According to r2SCAN+rVV10, Na3Ac2PuSe6 (space group C2/m) has a Pu magnetic moment of 4.84 μ_B. At the r²SCAN level, orthorhombic Co$_5$CuAl$_6$ (space group Cmmm, No. 65) shows a Cu magnetic moment of 0.04 μ_B. At the r²SCAN level, monoclinic Y$_4$NiSb (space group P2$_1$/m, No. 11) shows a Ni magnetic moment of -0.03 μ_B. According to r²SCAN, orthorhombic Co$_3$Ta$_2$Se$_8$ (space group Pbam, No. 55) has a Ta magnetic moment of -0.12 μ_B. According to r2SCAN+U, monoclinic LiUCl$_5$ (space group C2/c, No. 15) has a U magnetic moment of 1.87 μ_B. According to r²SCAN, trigonal LaRhSbO$_6$ (space group P312, No. 149) has a Rh magnetic moment of 0.52 μ_B. According to r²SCAN, orthorhombic Co$_6$Ni$_5$Ir (space group Cmmm, No. 65) has an Ir magnetic moment of 0.74 μ_B. According to r²SCAN, monoclinic Co$_2$Ni$_6$Pt (space group C2/m, No. 12) has a Co magnetic moment of 2.01 μ_B and a Pt magnetic moment of 0.36 μ_B.